Si3Ge(110) (P-4m2) [diamond structure (100)]/NaH(100) (Fm-3m) stack by r²SCAN+rVV10 with HSE06 band edges → ΔE_v (Si3Ge relative to NaH) 3.04 eV, ΔE_c (Si3Ge relative to NaH) -1.03 eV
GaN(10-10) (P63mc)/4H SiC(10-10) stack by r²SCAN+rVV10 with HSE06 band edges → ΔE_v (GaN relative to SiC) -0.65 eV, ΔE_c (GaN relative to SiC) -0.59 eV
CdTe(100) (F-43m)/Al2O3(100) (C2/m) stack by r²SCAN+rVV10 with HSE06 band edges → ΔE_v (CdTe relative to Al2O3) 3.37 eV, ΔE_c (CdTe relative to Al2O3) -1.98 eV
CuInTe2(001) (I-42d)/AgI(100) (F-43m) stack, lattice match 2 by r²SCAN+rVV10 with HSE06 band edges (remark: not checked against measurements) → ΔE_v (CuInTe2 relative to AgI) 0.54 eV, ΔE_c (CuInTe2 relative to AgI) -0.90 eV
Cmc21 ZrGeTe4(010) on Pnma SrTa2O6(001) by r²SCAN+rVV10 with HSE06 band edges → ΔE_v (ZrGeTe4 relative to SrTa2O6) 2.78 eV, ΔE_c (ZrGeTe4 relative to SrTa2O6) -1.39 eV
Ge(111) (Fd-3m)/HfO2(111) (Fm-3m) stack by r²SCAN+rVV10 with HSE06 band edges → ΔE_v (Ge relative to HfO2) 3.19 eV, ΔE_c (Ge relative to HfO2) -1.57 eV [measured: the interface of Ge with HfO2: valence band offset = 3 eV (Ge's edge is the higher, film, oxide grown by MOCVD, internal photoemission), conduction band offset = 2.2 eV (HfO2's edge is the higher, MBE film on nitridated Ge, internal photoemission)]
Si3Ge(110) (P-4m2) [diamond structure (100)]/Cu2HgGeS4(001) (I-42m) stack by r²SCAN+rVV10 with HSE06 band edges → ΔE_v (Si3Ge relative to Cu2HgGeS4) 0.52 eV, ΔE_c (Si3Ge relative to Cu2HgGeS4) 0.27 eV
SiO2(001) (I-42d)/InGaSb2(100) (P-4m2) [zincblende (110)] stack by r²SCAN+rVV10 with HSE06 band edges → ΔE_v (SiO2 relative to InGaSb2) -4.51 eV, ΔE_c (SiO2 relative to InGaSb2) 3.20 eV